Calculated properties

[DFT (PBE)] scandium indium aluminum oxide (ScInAl₂O₆) (#146) (remark: doubtful: it includes the strain energy of another functional's geometry): heat of formation = -2.68 eV/atom
[PET-OMat-S (machine-learned potential)] gallium aluminum nitride (GaAlN₂) (#166): cell volume per atom = 9.1 Å³/atom